At the r²SCAN level, hexagonal MoReOs6 (P-6m2, #187) shows an average volume per atom of 14.2 Å3/atom.

According to r²SCAN, monoclinic Ba2AgTaO5 (P21/m, #11) has an average volume per atom of 17.2 Å3/atom.

At the r²SCAN level, orthorhombic Ni6Pd8In (Fmmm, #69) shows an average volume per atom of 13.5 Å3/atom.

At the r²SCAN level, triclinic Ca10Cr6BO26 (P-1, #2) shows an average volume per atom of 13.1 Å3/atom.

According to r²SCAN+rVV10, monoclinic HfZnP (P21/m, #11) has an average volume per atom of 16.9 Å3/atom.

According to r²SCAN+U, orthorhombic Nb2VO5 (Cmc21, #36) has an average volume per atom of 11.5 Å3/atom.

At the r²SCAN level, tetragonal LiHgPb2 (P4mm, #99) shows an average volume per atom of 24.7 Å3/atom.

According to r²SCAN+rVV10, hexagonal Hg2ZnO3 (P63/mmc, #194) has an average volume per atom of 12.4 Å3/atom.

According to r²SCAN+rVV10, monoclinic SbNS2F6 (C2/m, #12) has an average volume per atom of 16.0 Å3/atom.

At the r²SCAN level, tetragonal ordered In0.8Al0.2N (I-4, #82) shows an average volume per atom of 14.4 Å3/atom.

According to r²SCAN+U, FeVO3 (C2) has an average volume per atom of 10.2 Å3/atom.

According to r²SCAN+rVV10, orthorhombic BiScO2 (Fmm2, #42) has an average volume per atom of 16.8 Å3/atom.

According to r²SCAN, orthorhombic VWO4 (Pbcn, #60) has an average volume per atom of 10.5 Å3/atom.

According to r²SCAN, ZnScO2 (P-4m2) has an average volume per atom of 12.5 Å3/atom.

According to r²SCAN+rVV10, monoclinic In12P10S3 (Cc, #9) has an average volume per atom of 25.9 Å3/atom.

According to r²SCAN, cubic Sc3HfH8 (Pm-3m, #221) has an average volume per atom of 8.9 Å3/atom.